bare Cu(110), surface Cu atom (bonded to 7 Cu, and to C of the adsorbate; 0.1 Å above the adsorbate-free surface's top heavy atom) beside the adsorbed product of the step AlMe3 → AlMe2* + Me*, coverage 0.93 per nm²
functional: r2SCAN ΔSCF on r2SCAN+rVV10 geometries
remark: its lab check passed, but had no case like this; the product may have lower forms
core-level Cu 2p3/2 binding energy (from the Fermi level, calibrated to one measured line): 932.52 eV
core-level Cu 2p3/2 binding-energy shift (relative to the substrate's own line): -0.28 eV
initial-state part of the Cu 2p3/2 shift (relative to the substrate's own line): -0.39 eV
final-state (screening) part of the Cu 2p3/2 shift (relative to the substrate's own line): 0.11 eV